## B3 aluminium phosphide, [110] axis strained by +1.6%, remaining dimensions unchanged
r²SCAN results
remark: without LO-TO splitting
highest Γ-point phonon frequency: 434 1/cm
lab value: unstrained AlP (F-43m): zone-centre TO phonon 54.6 meV (300 K)

## NiCoBr4, freestanding sheet
WC results
highest spin moment of any atom: 2.426 μ_B

## GeSi2 (C2/m), [100] axis strained by +3.6%, remaining dimensions unchanged
Tersoff (force field) results
remark: without LO-TO splitting
highest Γ-point phonon frequency: 496 1/cm

## InBSb2 (R3m)
r²SCAN results
lattice parameter a: 4.144 Å
c lattice constant: 21.20 Å
density ρ: 5.832 g/cm^3
⟨dNN⟩: 2.441 Å

## Co3Y2P4 (Ibam)
PBE results
mean atomic volume: 15.1 Å3/atom

## AlCuCo2 (P4/mmm)
WC results
magnetic moment per atom: 0.32 μ_B/atom

## potassium tetraoxotechnetate(VII) (I41/a), at 3 GPa
PBE results
average electron effective mass: 2.61 m₀

## Zr2SeTe3 (P3m1), -0.5% biaxial strain in the (0001) plane
rev-vdW-DF2 results
E_strain: 0.527 meV per atom
average in-plane normal stress (+ tensile, − compressive): -0.568 GPa